Computed values

r²SCAN+rVV10 run on 18-cation-layer unsupported (110) slab of anatase TiO₂ (space group I41/amd), pristine surface (remark: not checked against measurements) finished: mean cation–anion bond length in cation layer 7 (numbered from the surface, average of the two faces) = 1.943 Å, mean cation–anion bond length in cation layer 8 (numbered from the surface, average of the two faces) = 1.946 Å, mean cation–anion bond length in cation layer 9 (numbered from the surface, average of the two faces) = 1.945 Å
PBEsol run on antipolar o-Hf₀.₅Zr₀.₅O₂ (Pbca) with 18.8% Yb cation substitution compensated by 4.69% vacancies on the O sublattice, zero pressure, one Hf₁₃Zr₁₃Yb₆O₆₁ SQS (remark: not checked against measurements; the polar phase is strongly distorted; a more distorted form of the stress-free antipolar phase is lower) finished: total energy difference with respect to the polar Pca2_1 polymorph = -3.4 meV per formula unit
binary-encounter-Bethe (BEB) theory on Hartree-Fock orbitals with an ωB97M-V threshold run on gaseous VF4, name: vanadium tetrafluoride (remark: not checked against measurements; its ionization threshold is unsure; Hartree-Fock's electronic state may differ from DFT's; a structure keeps a stray imaginary mode) finished: total electron impact ionisation cross-section at 12 eV = 0.0147 Å², total electron impact ionisation cross-section at 15 eV = 0.0736 Å², total electron impact ionisation cross-section at 20 eV = 0.332 Å², total electron impact ionisation cross-section at 30 eV = 2.22 Å², total electron impact ionisation cross-section at 50 eV = 4.45 Å², total electron impact ionisation cross-section at 70 eV = 5.53 Å²
ωB97M-V/SMD//B3LYP-D4 run on the aqueous cleavage of the Si-C bond of Si(OH)3-C≡CH (a cluster model of a low-k film, as made or after a plasma) by HF, 3 further explicit waters, etchant at 1 mol/L, associative path (remark: this method missed its lab check) finished: relative electronic energy of the pre-reactive complex (separated reactants set to zero) = -36.3 kJ mol⁻¹, E_elec rel. to isolated reactants (TS1, Si-F formation, 2 × H transfer) = -7.5 kJ mol⁻¹, electronic energy of INT (adduct) relative to infinitely separated reactants = -36.3 kJ mol⁻¹, electronic energy of TS2 (Si–C bond cleavage and 2 H transfers) relative to separated reactants = 18.2 kJ mol⁻¹, electronic energy of the exit-channel complex relative to the separated-reactant asymptote = -116.1 kJ mol⁻¹
r2SCAN run on Mo (space group Im3̄m), stretched along [211], otherwise unconstrained finished: strain perpendicular to both the pulling direction and [011̄] at 1% axial extension = -0.4 %, strain perpendicular to both the pulling direction and [011̄] at 2.5% axial extension = -0.8 %, strain perpendicular to both the pulling direction and [011̄] at 5% axial extension = -1.5 %, strain perpendicular to both the pulling direction and [011̄] at 7.5% axial extension = -2.1 %, strain perpendicular to both the pulling direction and [011̄] at 10% axial extension = -2.5 %, strain perpendicular to both the pulling direction and [011̄] at 12.5% axial extension = -3.0 %
r²SCAN-D4//ωB97X-D3(BJ) run on complex of WH(O)F₃ with SiH₃SiH₂F formed when WOF₄ and Si₂H₆ exchange ligands in the gas phase, singlet spin state (remark: not checked against measurements) finished: enthalpy relative to the separated reactants at 298 K = -6.3 kJ mol⁻¹
r²SCAN+rVV10 run on amorphous HfO2 with 6.7 OH per nm², reaction O-H* + Hf(MeCp)2Me(OMe) → O-Hf(MeCp)2(OMe)* + CH4 (Hf(MeCp)2Me(OMe) = methoxo(methyl)bis(methylcyclopentadienyl)hafnium) at a full inhibitor layer of bis(dimethylamino)dimethylsilane (bound by SiMe2(NMe2)2 + H* → SiC4H12N* + C2H7N; 1.7 per nm²), 1.19 nm² cell (remark: not checked against measurements; a surface atom is drawn up, over an unknown barrier; one patch of a glass that a learned potential made; the separated products may be too high) finished: ΔE_rxn (separated reactants → separated products) = -0.66 eV
r2SCAN run on 4H-SiC (space group P63mc), Ta on Si's site, in its lowest form at each charge (remark: not checked against measurements) finished: lowest principal value of the defect elastic dipole, q = -1, Fermi energy at the valence-band maximum (expansion positive) = 8.0 eV, intermediate principal value of the elastic dipole tensor (positive = expansive) for charge state -1, Fermi level at the VBM = 15.7 eV, maximum principal elastic dipole, charge -1, E_F − E_VBM = 0 (positive for expansion) = 15.7 eV